Computed values

W<sub>2</sub>Mo<sub>3</sub>S<sub>2</sub>Se<sub>8</sub>, atomically thin sheet / LDA / VBM depth below vacuum: 5.6 eV
Cs<sub>2</sub>WSBr<sub>5</sub> [I4mm], P<sub>S</sub>, substituted fraction x = 1/4 / HSE06 (remark: doubtful: it includes the strain energy of another functional's geometry) / substitution energy: 1.2 eV
Ca2SiO4 [C2/c] / WC (remark: doubtful: it includes the strain energy of another functional's geometry) / ΔE<sub>f</sub>: -3.1 eV per atom; vs expt.: Ca2SiO4 (orthorhombic): formation enthalpy = -2318 kJ/mol, or -3.432 eV/atom
(100)-oriented SrInP surface [Pnma], slab thickness = 11.1 Å / LDA / surface energy: 0.9 J/m^2
AgCu<sub>2</sub>GaS<sub>4</sub> [Pmn2<sub>1</sub>], neutral Ag<sub>Ga</sub>, 32-atom cell, chemical potentials of the pure elements / BEEF-vdW (remark: doubtful: it includes the strain energy of another functional's geometry) / E<sub>form</sub>: 2.7 eV
Sc<sub>2</sub>C<sub>3</sub>N<sub>6</sub> [R32] / PBEsol / elastic stiffness constant C<sub>33</sub>: 344.9 GPa / elastic stiffness constant C<sub>44</sub>: 30.59 GPa / Γ-point frequency of the computational cell's topmost phonon branch: 2086 1/cm / Poisson's ratio (Voigt–Reuss–Hill average): 0.346 / speed of sound (longitudinal, polycrystalline): 7.695 km s⁻¹ / polycrystalline transverse sound velocity: 3.734 km s⁻¹
Ga<sub>2</sub>Al<sub>2</sub>N<sub>3</sub>P [R3m] / PET-OMat-S (machine-learned potential) (remark: without LO-TO splitting) / ω<sub>max</sub>(Γ): 705 1/cm
Ca<sub>4</sub>MgSe<sub>5</sub> [R-3m], neutral v<sub>Ca</sub> (site 1 of 2), 30-atom simulation cell / HSE06 / computed largest gap near E<sub>F</sub>: 3.107 eV / computed E<sub>gap</sub> (HOMO-LUMO): 0.000 eV